Simulation summary

Ru2TiHfO8 in P2/m, +1.2% uniaxial strain along [100] by PBEsol (remark: doubtful: the average over energy may be far from the value at the Fermi level itself, and can even change the other way) -> density of states within about 0.4 eV of the Fermi energy 0.645 states/eV per atom